Cd4PoTe3 (space group I-42m) by r²SCAN+rVV10 -> theoretical bandgap 0.84 eV
rock-salt ZrC (space group Fm-3m) by r2SCAN -> mean specific surface energy of the Wulff polyhedron 1.71 J m-2, area fraction of the dominant facet family in the Wulff shape 100 %, equilibrium crystal shape (ECS) flatness 1, elongation of the equilibrium morphology 1, sphericity of the equilibrium crystal shape 0.81, formation energy of a 5-nanometer particle -0.794 eV atom⁻¹ [observed: mean surface energy = 0.9 J/m²]
GaBa3N3 (space group Cmcm) by HSE06 -> theoretical bandgap 1.50 eV
FeNdSi (space group P4/nmm) by r²SCAN+rVV10 -> shear modulus 40 GPa, Young's modulus of elasticity 103 GPa